Computed values

[r²SCAN] NbMnIrAl (F-43m): cell volume per atom = 14 Å3/atom
[r²SCAN] Ti8V4Pd3Au (Cm): cell volume per atom = 15 Å3/atom
[SevenNet-0 (machine-learned potential)] Na9Ag3Sb4O16 (P2): cell volume per atom = 13 Å3/atom
[r2SCAN+D3(BJ)] Al2Mo5 (R-3m): cell volume per atom = 15 Å3/atom
[HSE] barium yttrium tantalate (I4/m): cell volume per atom = 15 Å3/atom
[r²SCAN] MgTi2CuZn2CdSi2 (Amm2): cell volume per atom = 16 Å3/atom
[r²SCAN] manganese platinum silicide MnPt7Si2 (I4/mmm) (remark: not the ground state): cell volume per atom = 15 Å3/atom
[r²SCAN] Sr3Au2Sn (P4/mmm): cell volume per atom = 29 Å3/atom